{"formula": "bare Rh(111) substrate", "case": "ordered monolayer of the amine C4H11N (R-NH2 → RNH2*, R = butyl), 4.02 × 10¹⁴ molecules/cm², 1 per cell", "xc": "BEEF-vdW on rev-vdW-DF2 geometries", "remark": "this kind of calculation missed its lab check; such changes were mostly too negative", "ΔWF upon coating [eV]": -2.78}
{"formula": "bare w-ZnO(10-10)", "case": "ordered monolayer of the phosphonic acid C2H7O3P (R-PO(OH)2 → RPO3H* + H*, R = ethyl, H* on a surface anion), 2.98 × 10¹⁴ molecules/cm², 1 per cell", "xc": "rev-vdW-DF2", "remark": "this kind of calculation missed its lab check; such changes were mostly too negative", "change in work function after coating, taken as the vacuum-level step with band bending neglected [eV]": -0.59}
{"formula": "bare β-Ga2O3(010)", "case": "ordered monolayer of the amine C12H27N (R-NH2 → RNH2*, R = dodecyl), 2.91 molecules per nm², 2 per cell", "xc": "r2SCAN+rVV10 on rev-vdW-DF2 geometries", "remark": "this kind of calculation missed its lab check; such changes were mostly too negative; includes a rearrangement of the surface", "change in work function after coating, taken as the vacuum-level step with band bending neglected [eV]": -1.86}
{"formula": "bare Cu(100)", "case": "ordered monolayer of the phosphonic acid C11H26NO3P (R-PO(OH)2 → RPO3H* + ½ H2, R = 11-aminoundecyl), 5.26 molecules per nm², 2 per cell", "xc": "optB88-vdW on rev-vdW-DF2 geometries", "remark": "this kind of calculation missed its lab check; such changes were mostly too negative; noisy by about 0.05 eV; a proton has passed between the heads, so the equation gives their average form", "ΔWF upon coating [eV]": -0.92}
{"formula": "bare Mo(110) substrate", "case": "ordered monolayer of the carboxylic acid C8H8O2 (R-COOH → RCOO* + ½ H2, R = benzyl), 4.77 × 10¹⁴ molecules/cm², 2 per cell", "xc": "r2SCAN+rVV10 on rev-vdW-DF2 geometries", "remark": "this kind of calculation missed its lab check; such changes were mostly too negative; a carboxylate has bent over, and binds through its carbon too", "ΔWF upon coating [eV]": -0.73}
{"formula": "bare Re(0001)", "case": "ordered monolayer of the thiol C18H38S (R-SH → RS* + ½ H2, R = octadecyl), 4.36 molecules per nm², 2 per cell", "xc": "optB88-vdW on rev-vdW-DF2 geometries", "remark": "this kind of calculation missed its lab check; such changes were mostly too negative; noisy by about 0.05 eV", "ΔWF upon coating [eV]": -1.77}
{"formula": "bare anatase TiO2(101) slab", "case": "ordered monolayer of the phosphonic acid C6H6F9O3P (R-PO(OH)2 → RPO3H* + H*, R = 1H,1H,2H,2H-perfluorohexyl, H* on a surface anion), 2.07 × 10¹⁴ molecules/cm², 2 per cell", "xc": "rev-vdW-DF2", "remark": "this kind of calculation missed its lab check; such changes were mostly too negative", "change in work function after coating, taken as the vacuum-level step with band bending neglected [eV]": -0.15}
{"formula": "bare Ta(110) substrate", "case": "ordered monolayer of the alkyne C20H38 (R-C≡CH → RCC* + ½ H2, R = octadecyl), 5.21 × 10¹⁴ molecules/cm², 2 per cell", "xc": "rev-vdW-DF2", "remark": "this kind of calculation missed its lab check; such changes were mostly too negative", "ΔWF upon coating [eV]": -0.94}
{"formula": "clean β-Mo2N (001) surface", "case": "ordered monolayer of the thiol C4H10S (R-SH → RS* + ½ H2, R = butyl), 3.69 × 10¹⁴ molecules/cm², 2 per cell", "xc": "optB88-vdW on rev-vdW-DF2 geometries", "remark": "this kind of calculation missed its lab check; r2SCAN+rVV10's magnetism here may be an artefact; such changes were mostly too negative; noisy by about 0.05 eV", "ΔWF upon coating [eV]": -1.36}
{"formula": "4H-SiC(0001), with one OH on each top Si atom", "case": "ordered monolayer of the silanetriol C12H12O3Si (O-H* + R-Si(OH)3 → O-Si(OH)2R* + H2O, R = biphenyl-4-yl), 4.88 × 10¹⁴ molecules/cm², 2 per cell", "xc": "rev-vdW-DF2", "remark": "this kind of calculation missed its lab check; on the hexagonally stacked one of this polytype's two terraces; such changes were mostly too negative; the silanes aren't cross-linked; the uncoated slab has two close forms, which differ in work function; a packing that reacted further is lower, so the layer may not last", "change in work function after coating, taken as the vacuum-level step with band bending neglected [eV]": -0.59}
{"formula": "bare NiAl(110)", "case": "ordered monolayer of the thiol C4H10S (R-SH → RS* + ½ H2, R = butyl), 3.46 molecules per nm², 2 per cell", "xc": "r2SCAN+rVV10 on rev-vdW-DF2 geometries", "remark": "this kind of calculation missed its lab check; such changes were mostly too negative", "ΔWF upon coating [eV]": -1.57}
{"formula": "bare tetragonal SrTiO3(001), TiO2-ended", "case": "ordered monolayer of the thiol C6H6S (R-SH → RS* + H*, R = phenyl, H* on a surface anion), 2.2 molecules per nm², 2 per cell", "xc": "optB88-vdW on rev-vdW-DF2 geometries", "remark": "this kind of calculation missed its lab check; such changes were mostly too negative", "change in work function after coating, taken as the vacuum-level step with band bending neglected [eV]": 0.38}
{"formula": "uncoated AlN(10-10) substrate", "case": "ordered monolayer of the carboxylic acid C13H23F3O2 (R-COOH → RCOO* + H*, R = 12,12,12-trifluorododecyl, H* on a surface anion), 3.24 × 10¹⁴ molecules/cm², 1 per cell", "xc": "rev-vdW-DF2", "remark": "this kind of calculation missed its lab check; such changes were mostly too negative", "change in work function after coating, taken as the vacuum-level step with band bending neglected [eV]": -0.65}
{"formula": "bare Co(0001)", "case": "ordered monolayer of the carboxylic acid C19H38O2 (R-COOH → RCOO* + ½ H2, R = octadecyl), 3.81 molecules per nm², 1 per cell", "xc": "rev-vdW-DF2", "remark": "this kind of calculation missed its lab check; such changes were mostly too negative", "ΔWF upon coating [eV]": -1.41}
{"formula": "uncoated TiN(100) substrate", "case": "ordered monolayer of the thiol C6H5F9S (R-SH → RS* + ½ H2, R = 1H,1H,2H,2H-perfluorohexyl), 3.2 × 10¹⁴ molecules/cm², 2 per cell", "xc": "BEEF-vdW on rev-vdW-DF2 geometries", "remark": "this kind of calculation missed its lab check; such changes were mostly too negative", "ΔWF upon coating [eV]": 2.11}
{"formula": "OH-covered (0001) face of α-Al2O3 bearing 15.3 bridging OH groups per square nanometre", "case": "ordered monolayer of the aminosilane C10H12F5NSi (O-H* + R-SiMe2(NMe2) → O-SiMe2R* + HNMe2, R = pentafluorophenyl), 3.41 × 10¹⁴ molecules/cm², 2 per cell", "xc": "optB88-vdW on rev-vdW-DF2 geometries", "remark": "this kind of calculation missed its lab check; such changes were mostly too negative; includes a rearrangement of the surface", "change in work function after coating, taken as the vacuum-level step with band bending neglected [eV]": 2.82}
{"formula": "bare Ni(111) substrate", "case": "ordered monolayer of the phosphonic acid C6H7O3P (R-PO(OH)2 → RPO3* + H2, R = phenyl), 4.81 × 10¹⁴ molecules/cm², 2 per cell", "xc": "BEEF-vdW on rev-vdW-DF2 geometries", "remark": "this kind of calculation missed its lab check; such changes were mostly too negative", "ΔWF upon coating [eV]": -1.13}
{"formula": "bare Ir(111) substrate", "case": "ordered monolayer of the amine C8H19N (R-NH2 → RNH2*, R = octyl), 3.93 × 10¹⁴ molecules/cm², 1 per cell", "xc": "optB88-vdW on rev-vdW-DF2 geometries", "remark": "this kind of calculation missed its lab check; such changes were mostly too negative; noisy by about 0.05 eV", "ΔWF upon coating [eV]": -3.10}
{"formula": "bare Ag(111) substrate", "case": "ordered monolayer of the alcohol C4H10O (R-OH → RO* + ½ H2, R = butyl), 4.63 × 10¹⁴ molecules/cm², 1 per cell", "xc": "BEEF-vdW on rev-vdW-DF2 geometries", "remark": "this kind of calculation missed its lab check; such changes were mostly too negative", "ΔWF upon coating [eV]": -0.69}
{"formula": "bare (001)-oriented monoclinic ZrO2 surface", "case": "ordered monolayer of the amine C4H11N (R-NH2 → RNH2*, R = butyl), 2.48 × 10¹⁴ molecules/cm², 2 per cell", "xc": "BEEF-vdW on rev-vdW-DF2 geometries", "remark": "this kind of calculation missed its lab check; such changes were mostly too negative; the surface may rebuild to a lower form; includes a rearrangement of the surface", "change in work function after coating, taken as the vacuum-level step with band bending neglected [eV]": -1.49}
{"formula": "bare Pt(111) substrate", "case": "ordered monolayer of the phosphonic acid C11H25O3P (R-PO(OH)2 → RPO3H* + ½ H2, R = undecyl), 4.28 × 10¹⁴ molecules/cm², 2 per cell", "xc": "BEEF-vdW on rev-vdW-DF2 geometries", "remark": "this kind of calculation missed its lab check; such changes were mostly too negative", "ΔWF upon coating [eV]": -1.68}
{"formula": "bare θ-TaN(0001), ending in Ta", "case": "ordered monolayer of the thiol C12H26S (R-SH → RS* + ½ H2, R = dodecyl), 3.84 molecules per nm², 2 per cell", "xc": "BEEF-vdW on rev-vdW-DF2 geometries", "remark": "this kind of calculation missed its lab check; such changes were mostly too negative", "ΔWF upon coating [eV]": -1.80}
{"formula": "uncoated RuAl(110) substrate", "case": "ordered monolayer of the thiol C6H6S (R-SH → RS* + ½ H2, R = phenyl), 3.99 × 10¹⁴ molecules/cm², 2 per cell", "xc": "optB88-vdW on rev-vdW-DF2 geometries", "remark": "this kind of calculation missed its lab check; r2SCAN+rVV10's magnetism here may be an artefact; such changes were mostly too negative; noisy by about 0.05 eV; a ring has leant over, and binds through its carbons", "ΔWF upon coating [eV]": -1.59}
{"formula": "bare Ru(0001) substrate", "case": "ordered monolayer of C6H6O (R-OH → RO* + ½ H2, R = phenyl), 3.17 × 10¹⁴ molecules/cm², 1 per cell", "xc": "rev-vdW-DF2", "remark": "this kind of calculation missed its lab check; such changes were mostly too negative; a ring has leant over, and binds through its carbons", "ΔWF upon coating [eV]": -1.43}